When the PS4SnTl(110) surface (space group Pna2_1, no. 33) (Tl-terminated, with S beneath) is calculated with r2SCAN+rVV10, the change in distance of the outermost Tl atoms from the slab midplane on relaxation is -0.17 Å.
When the Al2O6Se(101) surface (space group Pnnm, no. 58) (O-terminated, with AlO beneath) is calculated with r²SCAN, the change in distance of the outermost O atoms from the slab midplane on relaxation is -0.10 Å.